First-principles data

Crystal, System, Method, Remark, Initial-state Zn 1s core-level binding energy shift relative to the Zn average in the defect-free film [eV], "Zn 1s BE shift (initial state only, same atom, defective minus pristine) [eV]"
amorphous Ga-Zn oxide (Ga:Zn = 1:5), "Zn atom (bonded to 4 O; 2.98 Å from the defect) at an O vacancy (charge +2; the missing O was bonded to 2 Ga and 1 Zn; nearest metals Ga at 2.1 Å, Zn at 2.6 Å, Zn at 3.0 Å, Ga at 3.3 Å and Zn at 3.4 Å)", DFT (r2SCAN), "not checked against measurements; a learned potential made the glass; without the cell's charged background, about 0.2 eV higher per unit of positive charge; with the core hole its sign may differ", 0.23, 0.34
amorphous In-Zn oxide (In:Zn = 1:1), "Zn atom (bonded to 4 O; 3.84 Å from the defect) at an O vacancy with one H 3.6 Å away (charge -1; as H on metal; the missing O was bonded to 1 In and 3 Zn; the metals nearest to the vacant site are In at 2.0 Å, Zn at 2.1 Å, In at 2.4 Å, In at 2.6 Å and Zn at 3.1 Å)", DFT (r2SCAN), "not checked against measurements; a learned potential made the glass; it may ionize in a larger cell; metals trap two of the electrons, and in HSE06 such forms are almost never as stable as charge +1; without the cell's charged background, about 0.2 eV higher per unit of positive charge; with the core hole its sign may differ", -0.06, 0.03
amorphous 2:1:2 indium-gallium-zinc oxide, "Zn atom (bonded to 4 O; 3.71 Å from the defect) at interstitial H (charge -1; as H on metal; nearest metals Zn at 1.6 Å, In at 2.1 Å, In at 2.6 Å, In at 3.0 Å and In at 3.4 Å)", DFT (r2SCAN), "not checked against measurements; a learned potential made the glass; usually not the lowest form at this charge; without the cell's charged background, about 0.2 eV higher per unit of positive charge; with the core hole its sign may differ", -0.46, -0.06
amorphous 1:4:1 indium-gallium-zinc oxide, "Zn atom (neighbours O at 1.93, 2.06, 2.08 and 2.10 Å; H at 1.68 Å; nearest metal Ga at 2.96 Å; 1.68 Å from the defect) at an O vacancy holding one H (charge -1; as H on metal; the missing O was bonded to 2 Ga and 1 Zn; nearest metals Ga at 1.5 Å, Ga at 1.5 Å, Zn at 2.1 Å, Zn at 3.5 Å and Zn at 3.6 Å)", DFT (r2SCAN), "not checked against measurements; a learned potential made the glass; metals trap two of the electrons, and in HSE06 such forms are almost never as stable as charge +1; without the cell's charged background, about 0.2 eV higher per unit of positive charge; with the core hole its sign may differ", -0.30, 0.24
amorphous Ga-Zn oxide (Ga:Zn = 1:1), "Zn atom (bonded to 4 O; 3.18 Å from the defect) at interstitial H (charge +1; as a hydroxyl; nearest metals Ga at 2.4 Å, Zn at 2.6 Å, Zn at 2.9 Å, Ga at 3.2 Å and Zn at 3.2 Å)", DFT (r2SCAN), "not checked against measurements; a learned potential made the glass; includes a lasting rearrangement of the glass; without the cell's charged background, about 0.2 eV higher per unit of positive charge; with the core hole its sign may differ", 0.29, 0.25
amorphous 1:1:4 indium-gallium-zinc oxide, "Zn atom (bonded to 4 O; to 5 O without the defect; 2.33 Å from the defect) at interstitial H (charge +1; as a hydroxyl; nearest metals Zn at 2.3 Å, Ga at 2.4 Å, Zn at 2.5 Å, Ga at 2.6 Å and Zn at 3.1 Å)", DFT (r2SCAN), "not checked against measurements; a learned potential made the glass; includes a lasting rearrangement of the glass; without the cell's charged background, about 0.2 eV higher per unit of positive charge; with the core hole its sign may differ", 0.11, 0.20
amorphous InZnO_x (In/Zn = 1/2), "Zn atom (bonded to 4 O; 2.88 Å from the defect) at interstitial H (charge +1; as a hydroxyl; nearest metals Zn at 2.4 Å, Zn at 2.4 Å, Zn at 2.5 Å, Zn at 2.6 Å and In at 2.6 Å)", DFT (r2SCAN), "not checked against measurements; a learned potential made the glass; without the cell's charged background, about 0.2 eV higher per unit of positive charge; with the core hole its sign may differ", 0.11, 0.17
amorphous 1:3:2 indium-gallium-zinc oxide, "Zn atom (neighbours O at 1.93, 1.97, 2.04 and 2.16 Å; nearest metal Zn at 2.68 Å; 3.68 Å from the defect) at interstitial H (charge +1; as a hydroxyl; nearest metals Ga at 2.4 Å, In at 2.6 Å, Ga at 2.7 Å, Zn at 2.9 Å and Ga at 3.2 Å)", DFT (r2SCAN), "not checked against measurements; a learned potential made the glass; without the cell's charged background, about 0.2 eV higher per unit of positive charge; with the core hole its sign may differ", 0.17, 0.38
amorphous InZnO_x (In/Zn = 1/3), "Zn atom (bonded to 4 O; 3.06 Å from the defect) at interstitial H (charge -1; as H on metal; nearest metals Zn at 1.6 Å, Zn at 1.7 Å, Zn at 2.8 Å, Zn at 3.1 Å and Zn at 3.2 Å)", DFT (r2SCAN), "not checked against measurements; a learned potential made the glass; usually not the lowest form at this charge; includes a lasting rearrangement of the glass; without the cell's charged background, about 0.2 eV higher per unit of positive charge; with the core hole its sign may differ", 0.25, 0.01
amorphous 1:3:6 indium-gallium-zinc oxide, "Zn atom (bonded to 4 O; 3.25 Å from the defect) at an O vacancy holding one H (charge +1; as H on metal; the missing O was bonded to 3 In and 1 Zn; nearest metals In at 2.2 Å, In at 2.5 Å, Zn at 2.5 Å, In at 2.5 Å and In at 3.0 Å)", DFT (r2SCAN), "not checked against measurements; a learned potential made the glass; without the cell's charged background, about 0.2 eV higher per unit of positive charge; with the core hole its sign may differ", 0.25, 0.10
amorphous Ga-Zn oxide (Ga:Zn = 5:1), "Zn atom (neighbours O at 1.92, 1.92 and 1.96 Å; H at 1.62 Å; nearest metal Ga at 2.85 Å; 1.62 Å from the defect) at interstitial H (charge -1; as H on metal; nearest metals Zn at 1.6 Å, Ga at 1.8 Å, Ga at 2.7 Å, Ga at 2.8 Å and Ga at 2.8 Å)", DFT (r2SCAN), "not checked against measurements; a learned potential made the glass; usually not the lowest form at this charge; without the cell's charged background, about 0.2 eV higher per unit of positive charge; with the core hole its sign may differ", 0.52, 0.14
amorphous GaZnO_x (Ga/Zn = 2/1), "Zn atom (bonded to 3 O; to 4 O without the defect; 2.70 Å from the defect) at an O vacancy (charge +2; the missing O was bonded to 2 Ga and 2 Zn; nearest metals Ga at 2.2 Å, Zn at 2.4 Å, Ga at 2.4 Å, Zn at 2.7 Å and Zn at 2.8 Å)", DFT (r2SCAN), "not checked against measurements; a learned potential made the glass; without the cell's charged background, about 0.2 eV higher per unit of positive charge; with the core hole its sign may differ", 0.62, 0.46